Q: What does r2SCAN give for As_{S} (6-fold site) in SrCuInS₃ (Cmcm, orthorhombic) (1 in 18) (remark: doubtful)?
A: The cell spin magnetic moment is 0.999 μ_B.

Task: estimate the LDA result for the (110) Hf₂ZrC₃ surface (I4/mmm, tetragonal) (4.6 Å film) (remark: doubtful: it includes the strain energy of another functional's geometry).
Answer: E_surf 2.27 J m⁻²

Task: estimate the rev-vdW-DF2 result for the (010) alpha-HfSb₂ surface (3.7 Å film).
Answer: density of states within about 0.2 eV of the Fermi energy 0.849 states/eV per atom

Task: estimate the PBEsol result for Ba₂SrCaSeS₃ (Pm, monoclinic) (remark: doubtful).
Answer: average electron effective mass 0.42 m_0

Task: estimate the PBEsol result for Mg2Al3GaO8 (R-3m).
Answer: bulk modulus K 188 GPa

Task: estimate the HSE06+D3(BJ) result for Te substituting for Se (3-fold site) in TiSe5 (Cmcm) (3.33% Te) (remark: doubtful: the k-points may have missed a band edge, or a crossing of bands).
Answer: theoretical occupied-unoccupied gap 0.051 eV

Q: What does MACE-MPA-0+D3(BJ) (machine-learned potential) give for BaCuBiSe₃ (P2₁/m, monoclinic)?
A: The bulk modulus K is 43 GPa.

Q: What does HSE06 give for neutral Va_{C} (next to 6 Nb) in Nb₃TiC₂Sn₂ (P3m1, trigonal) (32-atom cell, from the pure elements) (remark: doubtful: it includes the strain energy of another functional's geometry)?
A: The formation enthalpy is 2.32 eV.